Computed values

monoclinic HfO$_2$ (#14), ($\mathrm{Y_{Hf}}$–$\mathrm{V_{O}}$) defect complex, at the O site with 3 Hf neighbors (average distance 2.08 Å), spin moment 1 μB in the 0 charge state and 0 μB in the -1 charge state by r2SCAN (remark: this method missed its lab check) → (-/0) acceptor level above the valence band 3.79 eV, (-/0) acceptor level below the conduction band 0.80 eV
clean GaAs(110), reaction Te (adatom) + As (top layer) → Te (top layer) + As (adatom) (an adatom's exchange into the top layer), 1.35 nm² cell by HSE06-D3(BJ)//r²SCAN+rVV10 (remark: not checked against measurements) → reaction energy, E(products) − E(reactants) 0.24 eV
gaseous SiF3(NEt2), name: (diethylamino)trifluorosilane by G0W0@ωB97X-D3(BJ)//ωB97X-D3(BJ) → negative of the energy of occupied level 13 relative to vacuum, counted from the highest, degenerate levels grouped 16.5 eV, negative of the energy of occupied level 14 relative to vacuum, counted from the highest, degenerate levels grouped 16.8 eV, negative of the energy of occupied level 15 relative to vacuum, counted from the highest, degenerate levels grouped 17.8 eV, negative of the energy of occupied level 16 relative to vacuum, counted from the highest, degenerate levels grouped 18.0 eV, negative of the energy of occupied level 17 relative to vacuum, counted from the highest, degenerate levels grouped 19.4 eV
β-Ga$_2$O$_3$, $\mathrm{Pd_{Ga}}$ center, charge 0, spin 1/2, on the Ga site with 6 O at a mean 2.00 Å, about C1 symmetry, nucleus: O with 3 Ga at 1.85 to 2.02 Å and 1 Pd at 2.23 Å, 2.23 Å from the atom with the most spin by HSE06 → p-projected spin magnetization within the atom's PAW sphere 0.100 electrons
hydroxylated wurtzite ZnO(10$\bar{1}$0) with 3.0 terminal OH, 3.0 bridging OH and 3.0 H$_2$O per nm², reaction O-H* + Si2Cl6 → O-Si(SiCl3)Cl2* + HCl (first ligand exchange; SiCl3 = trichlorosilyl), 1.34 nm² supercell by ωB97M-V//r²SCAN+rVV10 (remark: not checked against measurements) → reaction energy from separated reactants to separated products -0.99 eV, reaction energy to the adsorbed product state, referenced to the separated reactants, before desorption -1.17 eV, desorption energy of the gas-phase product 0.18 eV
rutile SnO$_2$, ($\mathrm{Al_{Sn}}$–$\mathrm{Al_{Sn}}$) defect complex, lowest formation energy configuration for each q by HSE06 (remark: the pair may not be bound; the supercell may bias an open shell's anisotropy; not checked against measurements) → ε(-1/-2) − E$_{VBM}$ at ΔV/V = -1.5% (hydrostatic) 1.546 eV, ε(-1/-2) − E$_{VBM}$ at ΔV/V = +1.5% (hydrostatic) 1.535 eV, (-1/-2) charge transition level above the VBM at -2% biaxial strain in the (001) plane 1.553 eV, (-1/-2) charge transition level above the VBM at +2% biaxial strain in the (001) plane 1.523 eV, CTL (-1/-2) from the valence band edge at -1% strain, [100] uniaxial loading, most favourable orientation 1.546 eV, CTL (-1/-2) from the valence band edge at +1% strain, [100] uniaxial loading, most favourable orientation 1.542 eV
NH$_2$/NH-terminated β-Si$_3$N$_4$(0001) (6.0 and 6.0 nm⁻², respectively), reaction N-Ta(NMe2)4* + NH3 + NH3 → N-Ta(NH2)(NMe2)3* + HNMe2 + NH3 (co-reactant's ligand exchange; following N-H* + Ta(NMe2)5 → N-Ta(NMe2)4* + HNMe2; the grafted Ta is bonded to one NH of the surface), cell area 1.50 nm² by HSE06-D3(BJ)//r²SCAN+rVV10 with a ωB97M-V cluster correction (remark: not checked against measurements) → joint adsorption energy of both molecules before reaction, negative if bound -0.43 eV, reaction energy from separated reactants to separated products -0.10 eV, ΔE$_{rxn}$ from separated reactants to products still adsorbed on the surface -0.76 eV, product desorption energy, both gaseous products 0.66 eV
surface reaction Ru(CH$_2$CHCHCH$_2$)(CO)$_3$_ads → Ru(CH$_2$CHCHCH)(CO)$_3$_ads + H_ads on Ru(0001) with 7.5 × 10¹⁴ cm⁻² of preadsorbed NH, supercell area of 1.59 nm² by rev-vdW-DF2 (remark: the layer has a lower arrangement that the search missed) → transition-state C–H bond length for the bond being broken 1.63 angstrom, magnitude of the imaginary vibrational wavenumber at the saddle point, slab kept rigid 717 1/cm, Bader charge on the adsorbate in the transition state (net) -1.49 e, ZPVE correction to the forward barrier height -0.17 eV
acid dissociation [Sn(C$_6$H$_6$O$_7$)(OH)$_2$(H$_2$O)$_2$] ⇌ [Sn(C$_6$H$_5$O$_7$)(OH)$_2$(H$_2$O)]⁻ + H$_2$O + H⁺ in aqueous solution, ligand, in any protonation state: citrate by PBE0-D3(BJ)/SMD//B3LYP-D4 with no outer waters and a literature proton hydration energy (remark: the same calculation in ωB97M-V/SMD missed its lab check; the method's mean absolute error on like measurements is 4.1 log units) → −log K$_a$ at 25 °C -2.2
gas-phase ion-pair formation e⁻ + CuF(hfac) → Cu(hfac)⁺ + F⁻ + e⁻, hfac: hexafluoroacetylacetonato by r²SCAN-D4//ωB97X-D3(BJ) (remark: not checked against measurements) → thermochemical threshold at 0 K 9.16 eV
single-layer AlGaS$_2$Se with the α-In$_2$Se$_3$ structure, layer sequence S–Al–Se–Ga–S from the bottom, relative to the polar form with its fourfold metal at the bottom, AbCaB form (both metals sixfold, middle anion centred), on the polar lattice by r2SCAN (remark: not checked against measurements) → energy measured from that of the polar configuration 98.69 meV per 5-atom cell
gaseous Te(NH2)(NEt2), name: amido(diethylamido)tellurium by binary-encounter-Bethe (BEB) theory on G0W0 levels//ωB97X-D3(BJ) (remark: not checked against measurements) → Maxwellian EII rate coefficient at kT_e = 2 eV 1.2e-15 m³/s, Maxwellian EII rate coefficient at kT_e = 3 eV 7.4e-15 m³/s, Maxwellian EII rate coefficient at kT_e = 5 eV 3.9e-14 m³/s, Maxwellian EII rate coefficient at kT_e = 10 eV 1.8e-13 m³/s
[Ru(HSO$_4$)(H$_2$O)$_5$]+ in water, octahedral, singlet, ligand bound by 1 sulfuryl O, protonated at sulfuryl O; ligand, in any protonation state: sulfate by ωB97M-V/SMD//B3LYP-D4 with no outer waters → Wiberg bond order from Ru to the ligand's sulphuryl O 0.30, minimum ruthenium–water Wiberg bond index 0.27, maximum ruthenium–water bond order (Wiberg) 0.31
Ti(CH$_2$)Cl$_3$(ads) on the mixed Si–Ti termination of C54-TiSi$_2$(131) (unit cell edges a < b < c) by rev-vdW-DF2 (remark: some starts fell apart, so it may be short-lived) → net atoms-in-molecules (AIM) charge of the adsorbate -1.69 e, ΔWF on adsorption, 1.11 nm² per adsorbate 0.26 eV, ω$_{max}$ of the adsorbate (harmonic) 2989 1/cm
N dangling bond (backed by two Si) with S in place of the N near the interface of Si$_2$N$_2$O on Si(001), 0.4 Å into the a-Si$_2$N$_2$O from interface 1 by HISS (remark: one site in one model; one charge is only metastable; a nearby site is lower; a lower state of another sort isn't counted; includes a wider rearrangement of the stack; its depth differs with its charge; the same calculation in HSE06 missed its lab check) → (+1/0) charge transition level above the Si VBM -0.98 eV
free monolayer of h-BN, recoil ejection of N from the surface, kick 50° from the outward normal at a random open azimuth to the N atom, which has 3 N-B bonds to the surface and is outermost, 4.06 nm² cell at 0 K by r2SCAN → mean nitrogen-boron bond length to the surface before the kick 1.44 angstrom, net Bader charge of the kicked nitrogen atom prior to recoil -2.22 e, mean Bader charge ⟨q_B⟩ of its bonding partners before the recoil 2.22 e
bare Co(0001), O atom (in CO; bonded to C; one of 2 alike) of the adsorbed product of the step W(CO)5* → W(CO)4* + CO* (earlier: W(CO)6 dissociates at its bond to CO), coverage 1.19 per nm² by RPBE ΔSCF on r²SCAN+rVV10 geometries (remark: its lab check passed, but had no case like this; the product may have lower forms) → O 1s binding energy (referenced to the Fermi level, calibrated to one measured line) 530.73 eV
amorphous 2:3:1 indium-gallium-zinc oxide, O atom (neighbours Ga at 1.94 Å (which has 4 O), Zn at 2.05 Å (4 O), In at 2.20 Å (6 O), In at 2.22 Å (5 O); 2.48 Å from the defect) at an O vacancy holding one H (charge -1; as H on metal; the missing O was bonded to 1 In and 2 Ga; nearest metals In at 1.8 Å, Ga at 1.8 Å, Ga at 2.4 Å, Zn at 2.8 Å and In at 2.9 Å) by HSE06 ΔSCF on r²SCAN geometries (remark: not checked against measurements; a learned potential made the glass; metals trap two of the electrons, and in HSE06 such forms are almost never as stable as charge +1; without the cell's charged background, about 0.2 eV higher per unit of positive charge) → O 1s core-level shift (CLS) from the mean O binding energy in the pristine film -0.69 eV
N interstitial near the SiO$_2$/Si$_3$N$_4$ interface, 1.1 Å deep in a-SiO$_2$ from interface 2, 1 N + 1 Si bonded in charge state +1, 3 Si bonded in charge state -3 by HSE06 (remark: one site in one model; this method missed its lab check) → A$_{iso}$(14N) of the atom with the highest spin population, q = 0 30.9 MHz
cleavage of SiH$_3$N(CH$_3$)$_2$* into SiH$_2$N(CH$_3$)$_2$* + H* on a Mo$_3$Si(110) slab terminated by Si and pre-covered by 3.0 CO per nm², supercell area of 1.35 nm² by rev-vdW-DF2 (remark: this method missed its lab check on clean surfaces' barriers) → transition-state energy relative to the adsorbed reactant 0.13 eV, transition-state energy relative to the gas-phase reactant -2.17 eV, ΔE$_a$,app (covered − clean), with gas-phase reference states -0.04 eV
[Bi(NH$_2$OH)$_2$(H$_2$O)$_6$]3+ (solvent: water), distorted dodecahedral, singlet, ligand bound by 2 O on N, protonated at amine N ×2; ligand, in any protonation state: hydroxylamine by B3LYP-D4/C-PCM with no outer waters → shortest bond length from Bi to the ligand's O on N 2.272 Å, longest bond length from Bi to the ligand's O on N 2.32 Å, d$_{min}$(Bi–OH2) 2.501 angstrom, longest Bi–water bond distance 2.749 angstrom
InGaZnO$_4$ (amorphous, quench rate = 3 K/ps), O atom (bonded to 2 In and 1 Ga; 3.21 Å from the defect) at an O vacancy holding two H (charge +2; as one H on metal and a hydroxyl; the missing O was bonded to 2 In and 2 Zn; nearest metals In at 2.1 Å, In at 2.1 Å, Zn at 2.2 Å, Zn at 2.5 Å and Ga at 3.4 Å) by r2SCAN (remark: not checked against measurements; a learned potential made the glass; without the cell's charged background, about 0.2 eV higher per unit of positive charge; with the core hole its sign may differ) → initial-state contribution to the O 1s binding energy shift from the average over O atoms in the defect-free film -0.10 eV, initial-state O 1s core-level binding energy shift relative to the same atom in the defect-free structure 0.12 eV
Si(111) with one H bonded to every outermost Si atom, etch step Cl2(g) → Cl (on a further Si) + Cl (on a further Si), with the surface's Si-Si and Si-Si parted, and Si-H formed (the first reaction of Cl2 near the Si-Si back bond of (*Si)SiCl3; once the site has reacted with 2 HCl), 1.15 nm² supercell by r²SCAN+rVV10 (remark: not checked against measurements) → adsorption energy E$_{ads}$ prior to reaction, with negative values for exothermic adsorption -0.25 eV, reaction energy with the separated reactants as the zero of energy -0.84 eV
TiRu (#221), $\mathrm{Fe_{Ti}}$ center, chemical potentials bounded by the elemental phases or spontaneous vacancy formation, competing compounds not considered by optB86b-vdW on r²SCAN geometries (remark: not checked against measurements) → dissolution energy of Fe from bulk Fe (Ru-rich) 0.33 eV, dissolution energy of Fe from bulk Fe (Ti-rich) 1.85 eV